[DFT (PBEsol)] ordered In0.25Al0.75N (space group Pm) (remark: without LO-TO splitting): maximum zone-center phonon frequency (no LO-TO splitting) = 770 cm-1
[r2SCAN meta-GGA] NaCrSe2 (space group P-3m1): largest atomic spin magnetic moment = 3.084 μB, M_orb for the most magnetic atomic species = 0.003 μB; vs expt.: NaCrSe2 (R-3m): ordered moment 2.36 μB (for Cr, powder neutron diffraction)
[N12] C14H14N4O6 (space group P-1) (remark: doubtful: it includes the strain energy of another functional's geometry): enthalpy of formation = -0.43 eV/atom
[DFT (PBEsol)] Sc2SbS (space group R-3m): minimum optical phonon frequency ω_min at the Γ point (imaginary modes negative) = 165.3 cm-1